DFT results

We ran r²SCAN with a full core hole on an O atom (neighbours Ga at 1.93 Å (which has 6 O), Ga at 1.95 Å (5 O), In at 2.18 Å (5 O)) in a-InGaZnO4 cooled at a rate of 270 × 10¹² K/s (defect-free quenched configuration #1, spectral broadening 1 eV, measured ZnO peak used as the energy calibration standard) (remark: such values missed their lab check; a learned potential made the glass) and found that its onset of the O K-edge absorption (where the cross-section reaches 0.25 Mb) is 531.70 eV, its centroid of the O K-edge absorption (over 528 to 548 eV) is 538.94 eV, its peak energy of the O K-edge absorption (1st of 3 peaks) is 533.6 eV, its peak energy of the O K-edge absorption (2nd of 3 peaks) is 536.7 eV and its peak energy of the O K-edge absorption (3rd of 3 peaks) is 539.8 eV.